Computed values

YLuSi2O7 (space group C2), ε_biax = -0.8% in the (001) plane; vdW-DF2; hole effective mass (harmonic mean over directions): 2.829 mₑ
Sn3ZnO4 (space group C2/m); DFT-LDA; hole effective mass (harmonic mean over directions): 0.267 mₑ